Calculated properties

When Pd4Ni (space group I4/mmm) (+2% uniaxial strain along [110]) is calculated with MEAM (force field), the volume is 14.1 Å³ per atom.